Within r²SCAN+rVV10, Mn2PdBi2 in #8 is found to have a ρ of 9.32 g/cm3, a signed distance to the hull of all other phases (positive above) of 55 meV atom⁻¹, a crystal binding energy relative to isolated atoms of 3.47 eV atom⁻¹ and a D(EF) of 0.37 per eV per atom.